First-principles data

| formula | space group | case | functional | result |
|---|---|---|---|---|
| Co1 Mn2 Pd1 Sb2 | R3m | - | DFT (PBE) | density of states within about 0.2 eV of the Fermi level 0.456 states/eV per atom; spin polarisation near the Fermi level 44.77 %; largest spin moment on one atom 3.572 μB |
| fluorite-type Al2Cu | Fm-3m | (111) plane strained biaxially by +0.5% | DFT (PBEsol) | density of states within about 0.2 eV of the Fermi level 0.281 states/eV per atom; mean Fermi velocity 11.36 10⁵ m/s; energy relative to the unstrained cell 0.413 meV/atom; mean in-plane stress, positive in tension 1.082 GPa |
| CaRh2 | Fd-3m | at 2.5 GPa | DFT (PBEsol) | density of states within about 0.2 eV of the Fermi level 1.035 states/eV per atom |
| Hf2 Mo1 N3 | P-3m1 | with the lattice vectors of Ti2MoN3 | DFT (PBEsol) | density of states within about 0.2 eV of the Fermi level 0.331 states/eV per atom |
| Br3 Cl3 Cu2 Rb2 | Cm | +1% [100] uniaxial strain | DFT (PBEsol) | density of states within about 0.2 eV of the Fermi level 0.667 states/eV per atom |
| ordered CoGa0.5Al0.5 | P4/mmm | - | LAK | density of states within about 0.2 eV of the Fermi level 0.417 states/eV per atom; mean Fermi velocity 2.441 10⁵ m/s |
| TiW2NbC4 | Pmm2 | - | LAK | density of states within about 0.2 eV of the Fermi level 0.503 states/eV per atom |
| CoNiO2 | R-3m | - | DFT (LDA) | density of states within about 0.2 eV of the Fermi level 0.645 states/eV per atom; mean Fermi velocity 1.444 10⁵ m/s; spin polarisation near the Fermi level -91.47 %; largest spin moment on one atom 2.219 μB |